Calculations on erniggliite (Tl2As2SnS6) with DFT (PBE) yield a G_Hill of 11.71 GPa, a Hill Young's modulus EH of 30.17 GPa, an elastic modulus C11 of 67.10 GPa, an elastic modulus C12 of 31.38 GPa and an elastic modulus C13 of 10.02 GPa. Calculations on GeSiO4 [P21] with PBE+D3(BJ) yield a calculated band gap of 4.41 eV. With DFT-LDA, we obtain for AgCo2Ru [P3m1, No. 156] an average DOS within approximately ±0.2 eV of the Fermi level of 0.997 states/eV per atom, a Fermi-surface average of vF of 3.050 10⁵ m/s, a DOS spin polarization near EF of -4.28 % and a largest atomic spin magnetic moment of 1.687 μ_B. With DFT (PBEsol), we obtain for ordered Ta0.4Nb0.6C [Immm, No. 71] a cell volume per atom of 11.0 A^3/atom. Calculations on ordered Si0.5Sn0.5 [P63mc, No. 186] with r²SCAN+D3(BJ)-ATM yield a calculated band gap of 0.46 eV. With r2SCAN meta-GGA, we obtain for WTiGe2Si2 [C2, No. 5] (remark: doubtful: it includes the strain energy of another functional's geometry) a ΔEf of -0.20 eV per atom. Calculations on GaRu [Pm-3m, No. 221] (fixed RuSi cell) with PET-OMAD-S (machine-learned potential) yield a G_Hill of 121.8 GPa, a Hill Young's modulus EH of 322.8 GPa, an elastic modulus C11 of 422.3 GPa, an elastic modulus C12 of 250.9 GPa, an elastic modulus C44 of 154.1 GPa and an isotropic Poisson ratio (VRH) of 0.325. With SevenNet-0 (machine-learned potential), we obtain for GaZnYO4 [R3m, No. 160] a lowest zone-center optical phonon frequency (negative if imaginary) of 94.76 cm^-1.